DFT results

orthorhombic NbV3Mo2Si4 [Amm2]; PET-MAD-S 1.6 (machine-learned potential); S-wave velocity of the polycrystalline material 3.901 km s⁻¹; elastic-constant Debye temperature T_D 535.7 K